First-principles data

At the r2SCAN level, neutral hafnium on the indium site (HfIn) in HfTi<sub>2</sub>In [P4/mmm] (32-atom cell) shows an average outward relaxation of the first-neighbor shell around the defect of -0.013 Å and a largest displacement magnitude among host-lattice atoms of 0.020 Å.
At the PET-OMat-S (machine-learned potential) level, a zirconium dopant on an yttrium site (ZrY) in YCu<sub>2</sub>BiO<sub>2</sub>Se<sub>2</sub> [P4mm] (1 in 4) shows a substitutional energy of 1.36 eV.
According to r2SCAN+rVV10, Pb2HgO2Cl2 [C2/m] has a cell parameter a of 11.79 Å, a lattice constant b of 3.911 Å, a c-axis lattice parameter of 7.828 Å, a crystallographic density D<sub>x</sub> of 7.882 g/cm^3, an avg. NN distance r<sub>NN</sub> of 2.421 Å and an interaxial angle β in the conventional cell of 123.1 deg.
According to PBEsol, a (1 0 0) slab of GaAl<sub>2</sub>N<sub>3</sub> [I-4m2] (9.4 Å film) has an EA of 3.49 eV.